Simulation summary

| compound | symmetry | theory | density [g/cm³] | mean distance to the nearest neighbour [Å] | lattice constant a [Å] | mean distance from the Au site to its 8 nearest neighbours [Å] |
|---|---|---|---|---|---|---|
| LiMgPdAu | F-43m | DFT-PBE | 8.480 | 2.771 | 6.400 | 2.771 |